Ru on Cu's site in Cu (Fm-3m) was studied in DFT-PBEsol (remark: this method missed its lab check), where its change in defect formation energy at -1.5% volumetric strain under hydrostatic deformation equals 49 meV, its change in defect formation energy at +1.5% volumetric strain under hydrostatic deformation equals -44 meV, its strain-induced change in formation energy, (111) biaxial strain of -2% equals 84 meV, its strain-induced change in formation energy, (111) biaxial strain of +2% equals -72 meV, its change in defect formation energy at -1% strain under uniaxial stress along [100] equals 3 meV and its change in defect formation energy at +1% strain under uniaxial stress along [100] equals -7 meV.
Within HSE06 on r2SCAN geometries, an O atom (neighbours Ga at 1.94 Å (which has 4 O), In at 2.07 Å (5 O), In at 2.24 Å (5 O), In at 2.39 Å (6 O); 2.27 Å from the defect) at an O vacancy holding one H (charge +1; as H on metal; the missing O was bonded to 2 In and 1 Ga; nearest metals Ga at 1.6 Å, In at 2.2 Å, In at 2.6 Å, In at 3.2 Å and In at 3.6 Å) in amorphous In-Ga-Zn oxide (In:Ga:Zn = 3:1:1) (remark: such values missed their lab check; a learned potential made the glass) is found to have a nuclear quadrupole coupling constant C_Q of ¹⁷O of 2.56 MHz and an asymmetry parameter η of the electric field gradient tensor of 0.55.
Within r2SCAN+rVV10, the reaction Zn(CF3COO)* + CF3COOH(g) → Zn(CF3COO)2* + H* (on O) at a top Zn atom (originally bonded to 3 O) on wurtzite-type ZnO(10-10), clean surface (1.34 nm² cell) (remark: not checked against measurements; a state may be metastable) is found to have a reaction energy of the ligand's uptake of -2.06 eV.
A Cl atom (bonded to Mo, and to Hf of the surface) of intact adsorbed MoO2Cl2 on hydroxylated m-HfO<sub>2</sub>(-111) slab with 2.3 singly coordinated and 2.3 bridge-bonded OH groups per nm² of surface (coverage 0.76 per nm²) was studied in r2SCAN ΔSCF on r2SCAN+rVV10 geometries (remark: not checked against measurements), where its Cl 2p3/2 binding energy shift relative to Cl bonded to Mo in gas-phase MoO<sub>2</sub>Cl<sub>2</sub> equals -2.82 eV, its Cl 2p3/2 binding-energy shift excluding final-state relaxation, relative to Cl bound to Mo in gaseous MoO<sub>2</sub>Cl<sub>2</sub> equals -1.50 eV and its core-hole screening part of the Cl 2p3/2 CLS relative to Cl bonded to Mo in an isolated MoO<sub>2</sub>Cl<sub>2</sub> molecule equals -1.32 eV.
Within DFT-r2SCAN, Ag on Ga's site in InGaZnO4 (P2/m) (with its cations ordered, in its lowest form at each charge) (remark: the supercell may bias an open shell's anisotropy; not checked against measurements) is found to have a minimum eigenvalue of the elastic dipole tensor P(q = -1), electron chemical potential at the VBM (positive for a defect that expands the host) of 5.5 eV, an elastic dipole P<sub>mid</sub> (intermediate eigenvalue, positive for outward expansion of the crystal), charge -1, E<sub>F</sub> = VBM of 10.7 eV and a maximum principal elastic dipole, charge -1, E<sub>F</sub> − E<sub>VBM</sub> = 0 (positive for expansion) of 14.5 eV.
The N vacancy in beta-silicon nitride (6h N site, charge +1, no free-carrier scattering, 1e20 defects/cm³) was studied in PBEsol (partly with r2SCAN force constants) + T-matrix and Boltzmann transport (remark: the same calculation in r2SCAN missed its lab check on dopants that give free carriers; the defect's scattering is probably a little low; this method makes the pure crystal's conductivity far too high; a lower structure may have been missed; this charge state may not be the stable one), where its average phonon-defect scattering rate at 2 THz equals 1.8 ns⁻¹, its average phonon-defect scattering rate at 3 THz equals 59 ns⁻¹, its average phonon-defect scattering rate at 4 THz equals 100 ns⁻¹, its average phonon-defect scattering rate at 6 THz equals 100 ns⁻¹, its average phonon-defect scattering rate at 8 THz equals 100 ns⁻¹ and its average phonon-defect scattering rate at 12 THz equals 110 ns⁻¹.
A gain peak (mostly the antisymmetric C-H stretch of CH3 bonded to C) in the infrared difference spectrum (after less before, reacting groups only, field normal to the surface, 20 cm-1 line width) of the step O-H* + Si(nPr)Cl3 → O-Si(nPr)Cl2* + HCl on amorphous SiO<sub>2</sub> slab bearing 4.1 OH per square nanometer of surface (1.5 nm² cell) was studied in r2SCAN+rVV10 (remark: not checked against measurements; one small patch, and a learned potential made the glass; the product may have lower forms), where its gain in integrated IR intensity per cell, taken as that of one line of matching height equals 17 km/mol.
A Ga atom (bonded to 4 O; 3.29 Å from the defect) at an O vacancy (charge +2; the missing O was bonded to 2 In and 2 Zn; nearest metals Zn at 1.8 Å, Zn at 2.1 Å, In at 2.3 Å, In at 2.7 Å and Ga at 3.3 Å) in amorphous indium gallium zinc oxide with an atomic ratio of In:Ga:Zn = 2:1:1 was studied in DFT-r2SCAN (remark: such values missed their lab check; a learned potential made the glass; includes a lasting rearrangement of the glass), where its ⁷¹Ga quadrupole coupling C_Q (eQV_zz/h) equals -14.9 MHz and its asymmetry parameter η of the electric field gradient tensor equals 0.73.